{"formula": "PtTeSe4", "sg": "No. 12", "xc": "rVV10", "lattice constant a [Å]": 12.47, "lattice constant b [Å]": 3.905, "lattice constant c [Å]": 7.088, "density [g/cm³]": 7.187, "mean distance to the nearest neighbour [Å]": 2.656, "β of the conventional cell [°]": 121.3}
{"formula": "Ba2PbF6", "sg": "Immm", "xc": "HSE06", "lattice constant a [Å]": 4.337, "lattice constant b [Å]": 6.121, "lattice constant c [Å]": 12.96, "density [g/cm³]": 5.752, "mean distance to the nearest neighbour [Å]": 2.613, "shortest distance between two atoms [Å]": 2.588}
{"formula": "Hf3PTe3", "sg": "No. 11", "case": "neutral Te_i, vs. pure elements, 28 atoms/cell", "xc": "r2SCAN", "defect formation energy [eV]": 3.52}
{"formula": "LaCo2P2", "sg": "P4/nmm", "case": "(100) surface, 8.0 Å film", "xc": "SOGGA", "remark": "doubtful", "density of states within about 0.2 eV of the Fermi level [states/eV per atom]": 0.601, "largest spin moment on one atom [μB]": 0.000}
{"formula": "KCaCl3", "sg": "No. 63", "case": "neutral V_Cl (site 1 of 2), simulation box of 30 atoms", "xc": "r2SCAN", "net spin moment of the cell [μB]": 1, "largest spin moment on one atom [μB]": 0.060}
{"formula": "ordered Cu2ZnGeS2Te1.5Se0.5", "sg": "No. 1", "xc": "HSE06", "energy of mixing from Cu2ZnGeS2Te2 and Cu2ZnGeS2Se2 in the C2 structure [meV/atom]": 6.292}
{"formula": "Mg3Ag2Ga9", "sg": "C2/m", "case": "In substituting for Ag, 1 in 4", "xc": "PBEsol", "substitution energy [eV]": 0.78}
{"formula": "Au2AgAl", "sg": "No. 123", "xc": "LDA", "remark": "doubtful: it includes the strain energy of another functional's geometry", "energy of formation [eV per atom]": -0.26}